1. YBi3Se4 in Pm-3m: DFT-PBEsol (remark: doubtful: the cell and its end members may not have kept one structure) mixing energy relative to BiSe and YSe in the Fm-3m structure 80.24 meV/atom